Calculated properties

Formula, System, Method, Interatomic distance between Ni and the 4th nearest of the silicon atoms neighboring it or its starting position [Å], Longitudinal spring constant between nickel and its 4th nearest silicon atom among the neighbors of its relaxed and initial positions [eV/Å²]
4H-silicon carbide, "Ni-for-C substitution, 4H polytype, quasi-cubic (k) C site, charge +2, Ni relaxed off the site, like an interstitial beside a vacancy", DFT-r2SCAN, 3.31, -1.8